GaSc4N5 (I4/m) / AK13 (remark: doubtful) / electron effective mass: 0.45 m_e